Computed values

Crystal & Space group & Case & Functional & Remark & Formation energy [eV] \\
\hline
Ga3Al5N7As & Cm & neutral Al vacancy (site 5 of 5), 32-atom cell, from the pure elements & HSE06 & doubtful: it includes the strain energy of another functional's geometry & 8.1 \\
gallium nitride GaN & P4$_{2}$/mnm & neutral copper interstitial, supercell of 32 atoms, under gallium-rich conditions & r²SCAN+rVV10 & - & 4.9 \\
Sn$_{4}$Ge$_{2}$STe$_{5}$ & P3m1 & neutral germanium antisite on the tellurium site (site 1 of 5), 36-atom supercell, elemental reference states & PET-OMat-S (machine-learned potential) & doubtful: the cells may differ in a second way, such as a distortion that only some of them made, so their differences needn't come from the stated change & 1.0 \\
Ag-Cu-Al compound Ag$_{2}$Cu$_{5}$Al$_{5}$ & P3m1 & neutral missing silver atom (next to 9 Ag and 3 Al), 48-atom supercell, elemental reference states & HSE06 & doubtful: it includes the strain energy of another functional's geometry & 0.1 \\
Y-Ag-Al compound YAg$_{4}$Al$_{8}$ & C2/m & neutral missing aluminum atom (14-fold site), 26-atom supercell, elemental reference states & r2SCAN & - & 0.4 \\
Nb-Mo-Ir-Al compound Nb$_{2}$Mo$_{4}$IrAl & Pm & neutral missing niobium atom (site 1 of 2), 32-atom supercell, elemental reference states & LDA & doubtful: it includes the strain energy of another functional's geometry & 3.6 \\
La-Pd-Al compound LaPd$_{2}$Al$_{2}$ & P4/nmm & neutral palladium antisite on the aluminum site (4-fold site), 30-atom supercell, elemental reference states & BEEF-vdW & doubtful: it includes the strain energy of another functional's geometry & 0.4 \\
hafnium niobium titanium oxide HfNbTi$_{2}$O$_{8}$ & C222 & neutral missing oxygen atom (next to 1 Hf and 2 Ti), 36-atom supercell, elemental reference states & HSE06 & doubtful: it includes the strain energy of another functional's geometry & 5.8 \\
CaYSeS & R3m & neutral Ca-on-Y antisite, 28-atom cell, from the pure elements & PET-OMat-S (machine-learned potential) & - & -0.4 \\
antarcticite (CaH$_{12}$O$_{6}$Cl$_{2}$) & - & neutral missing chlorine atom, 42-atom supercell, elemental reference states & r2SCAN & - & 4.6 \\
YHf2Rh3 & P4/mmm & neutral Rh-on-Hf antisite, 24-atom cell, from the pure elements & PBEsol & - & 1.6 \\
MgRh2Ni & I-4m2 & neutral Mg-on-Ni antisite, 32-atom cell, from the pure elements & r2SCAN & - & -0.2 \\
beryllium zinc telluride BeZnTe$_{2}$ & Pmc2$_{1}$ & neutral missing tellurium atom (site 1 of 2), 32-atom supercell, elemental reference states & HSE06 & - & 3.6 \\
ordered Hf$_{0.5}$Zr$_{0.5}$Cr$_{2}$ & F-43m & neutral zirconium antisite on the hafnium site, 24-atom supercell, elemental reference states & WC & doubtful: it includes the strain energy of another functional's geometry & 0.2 \\
ordered Hg$_{0.5}$Zn$_{0.5}$Te & P1 & neutral missing tellurium atom (site 5 of 6), 24-atom supercell, elemental reference states & LDA & doubtful: it includes the strain energy of another functional's geometry & 1.9 \\
In2GaP3 & R3 & neutral P-on-Ga antisite (site 2 of 2), 24-atom cell, from the pure elements & r2SCAN & - & 3.0 \\